| compound | symmetry | system | method | result | experimental value |
|---|---|---|---|---|---|
| pyrite-type MgF2 | - | - | HSE06@PBE | computed smallest direct gap 9.379 eV | MgF2 (P42/mnm): optical gap = 11.8 eV (single crystal) |
| MoCoSi | #216 | (110)-oriented surface, film 9.8 angstroms in thickness | r2SCAN | largest spin moment on one atom 0.258 μB | - |